Calculated properties

rhombohedral GaInN₂ (R3m) / PBE / lowest zone-center optical phonon frequency (negative if imaginary) 102.9 cm-1
tetragonal Sn₃Ge (P4̄m2), -1.6% (001) biaxial strain / GFN1-xTB (tight binding) / lowest zone-center optical phonon frequency (negative if imaginary) 15.03 cm-1
trigonal Cd₃S₂Te (P3m1), biaxially strained by -3% in the (0001) plane, cell otherwise fixed / PBE / lowest zone-center optical phonon frequency (negative if imaginary) 18.83 cm-1
Hf2Cr3N5 (I4/mmm) / PET-OMat-S (machine-learned potential) (remark: not the ground state) / lowest zone-center optical phonon frequency (negative if imaginary) -186.4 cm-1
trigonal Cr₃CN₂ (P3̄m1) / MACE-MPA-0 (machine-learned potential) / lowest zone-center optical phonon frequency (negative if imaginary) -67.80 cm-1
wurtzite SiC, biaxially strained by +1.5% in the (0001) plane, cell otherwise fixed / PET-OMat-S (machine-learned potential) / lowest zone-center optical phonon frequency (negative if imaginary) 258.2 cm-1
orthorhombic SiSn (Fmmm) / GFN1-xTB (tight binding) (remark: doubtful: it relaxed to a cell whose proportions differ from the given one's by over 8%) / lowest zone-center optical phonon frequency (negative if imaginary) -41.65 cm-1
trigonal SnSi₅ (P3m1) / GFN1-xTB (tight binding) / lowest zone-center optical phonon frequency (negative if imaginary) 51.29 cm-1
trigonal BAlAsBi (P3m1) / PBE / lowest zone-center optical phonon frequency (negative if imaginary) 59.19 cm-1
Y2PtZn (P4/mmm), +0.5% biaxial strain in the (001) plane / PBE / lowest zone-center optical phonon frequency (negative if imaginary) 80.28 cm-1
tetragonal NbGeO₄ (I4̄m2) / PET-OMAD-S (machine-learned potential) / lowest zone-center optical phonon frequency (negative if imaginary) 148.7 cm-1
monoclinic ZrSi₅N₈ (Pm) / PET-OMAD-S+D3(BJ) (machine-learned potential) / lowest zone-center optical phonon frequency (negative if imaginary) -32.44 cm-1
monoclinic Ni₄PtCoFe₄ (Pm) / EAM (force field) / lowest zone-center optical phonon frequency (negative if imaginary) 56.51 cm-1
Ge5Si (P3m1), +1.5% biaxial strain in the (11-20) plane / PBE / lowest zone-center optical phonon frequency (negative if imaginary) 57.22 cm-1
rock-salt YSe (Fm-3m), -2.4% biaxial strain in the (001) plane / PBEsol / lowest zone-center optical phonon frequency (negative if imaginary) 202.8 cm-1
rhombohedral Co₉MoTa₂ (R3m) / EAM (force field) / lowest zone-center optical phonon frequency (negative if imaginary) 81.51 cm-1
cubic WCs₂I₆ (Fm3̄m) / PBE / lowest zone-center optical phonon frequency (negative if imaginary) 21.51 cm-1
zinc-blende SiGe (F-43m), +3.6% biaxial strain in the (110) plane / Tersoff (force field) / lowest zone-center optical phonon frequency (negative if imaginary) 404.2 cm-1
orthorhombic Zn₂Hg₂CdTe₅ (Imm2), uniaxial strain ∥ [100]: +2.25% / PET-OMAD-S+D3(BJ) (machine-learned potential) / lowest zone-center optical phonon frequency (negative if imaginary) 10.90 cm-1
2H-WSe₂, uniaxial strain ∥ [112̄0]: +3% / PBE+D3(BJ) / lowest zone-center optical phonon frequency (negative if imaginary) 24.55 cm-1
NbFeSb (F-43m) / r2SCAN / lowest zone-center optical phonon frequency (negative if imaginary) 209.2 cm-1
monoclinic Sn₃Ge₈C (Pm) / PET-OMat-S (machine-learned potential) / lowest zone-center optical phonon frequency (negative if imaginary) 28.72 cm-1
tetragonal CdKSb (P4/nmm) / AM05 (remark: doubtful) / lowest zone-center optical phonon frequency (negative if imaginary) 37.16 cm-1
tetragonal AlPO₄ (I4̄) / PBE / lowest zone-center optical phonon frequency (negative if imaginary) 123.5 cm-1
tetragonal ScYN₂ (P4/mmm), uniaxial strain ∥ [110]: +0.8% / PBE / lowest zone-center optical phonon frequency (negative if imaginary) -182.3 cm-1
WZrS2Te2 (P-6m2) / rVV10 / lowest zone-center optical phonon frequency (negative if imaginary) 20.45 cm-1
TaW2N3 (I4/mmm) / PET-OMat-S (machine-learned potential) / lowest zone-center optical phonon frequency (negative if imaginary) -69.65 cm-1
LaMn2Ge2C (P4/mmm) / MACE-MPA-0 (machine-learned potential) / lowest zone-center optical phonon frequency (negative if imaginary) 53.65 cm-1
orthorhombic TiZrSr₂O₆ (Amm2) / PBEsol / lowest zone-center optical phonon frequency (negative if imaginary) 69.91 cm-1
MoWTe4, sheet, +1.5% biaxial strain in its plane / LDA / lowest zone-center optical phonon frequency (negative if imaginary) 71.98 cm-1
tetragonal TiZrBa₂O₆ (P4/mmm) / PBEsol / lowest zone-center optical phonon frequency (negative if imaginary) -281.9 cm-1
orthorhombic Cu₂SrO₃ (Cmmm), at p = 1.5 GPa / PBEsol / lowest zone-center optical phonon frequency (negative if imaginary) 111.3 cm-1